{"formula": "reaction Ru(CH2CHCHCH2)(PhEt)* → Ru(PhEt)* + CH2CHCHCH2* on Ru(10-15) precovered with 1.2 PhEt per nm²", "case": "1.69 nm² cell, PhEt: ethylbenzene", "xc": "RPBE//rev-vdW-DF2", "remark": "an adsorbate's ring lies on the surface, and has nearly left its metal; the barrier may be too high, as the path starts above the reactants' lowest state; the saddle has no imaginary mode on a rigid slab", "activation barrier from the adsorbed reactant [eV]": 0.41}
{"formula": "the reaction SiH(CH3)3* → Si(CH3)3* + H* on Ir(111) precovered with 2.5 Me-amd per nm²", "case": "1.61 nm² cell, Me-amd: N,N'-dimethylacetamidinate", "xc": "rev-vdW-DF2", "remark": "this method missed its lab check on clean surfaces' barriers; the path may rise further; only an estimate, as no saddle converged", "activation barrier from the adsorbed reactant [eV]": 0.06, "energy of the transition state relative to the gas-phase reactant [eV]": -0.51}
{"formula": "the reaction Al(CH2CHCH2)(CH3)* → Al(CH3)* + CH2CHCH2* on Al-terminated Ni2Al3(10-11)", "xc": "rev-vdW-DF2", "remark": "this method missed its lab check", "activation barrier from the adsorbed reactant [eV]": 0.30}
{"formula": "Al(CH3)2Cl* → Al(CH3)2* + Cl* on C-precovered, Al-terminated Al3Ta(110) (8.6 C/nm²)", "case": "lateral cell area: 1.4 nm²", "xc": "optB88-vdW//rev-vdW-DF2", "remark": "the same calculation in rev-vdW-DF2 missed its lab check on clean surfaces' barriers; the surface itself rearranges; an adsorbed state may be short-lived; it may split as it lands; the layer has a lower arrangement that the search missed; may include a further rebuilding of the surface; further bonds break past the saddle", "activation barrier from the adsorbed reactant [eV]": 0.50}